Calculated properties

DFT-HSE06 run on Y2Zr4O11 (space group Cm) finished: calculated E_g = 5.6 eV
DFT-HSE06 run on Sn2NF (space group No. 49) finished: calculated E_g = 0.0 eV